Calculated properties

According to DFT (PBE), In4Al3GaP6As2 in Pm has a mean Ga–neighbor distance (4 nearest neighbors) of 2.451 Å and a mean Al–neighbor distance (4 nearest neighbors) of 2.442 Å.

At the r2SCAN meta-GGA level, In2AlGa5As8 in Cm shows a mean Ga–neighbor distance (4 nearest neighbors) of 2.479 Å and a mean Al–neighbor distance (4 nearest neighbors) of 2.467 Å.

At the DFT (PBEsol) level, InGa2AlP4 in Amm2 shows a mean Ga–neighbor distance (4 nearest neighbors) of 2.373 Å.

According to DFT (PBEsol), InGaAl3As5 in Cm has a mean Ga–neighbor distance (4 nearest neighbors) of 2.460 Å and a mean In–neighbor distance (4 nearest neighbors) of 2.610 Å.

According to DFT (PBE), AlGa5PAs2Sb3 in Pm has a mean Ga–neighbor distance (4 nearest neighbors) of 2.569 Å and a mean Al–neighbor distance (4 nearest neighbors) of 2.622 Å.

At the DFT (PBE) level, GaScAl2O6 in P21/c shows a mean Ga–neighbor distance (4 nearest neighbors) of 1.970 Å.

According to DFT (PBE), Au3In2GaSb2 in Pmm2 has a mean Ga–neighbor distance (4 nearest neighbors) of 2.697 Å.

According to DFT (PBE), InGaAl8P10 in Pm has a mean Ga–neighbor distance (4 nearest neighbors) of 2.378 Å and a mean In–neighbor distance (4 nearest neighbors) of 2.519 Å.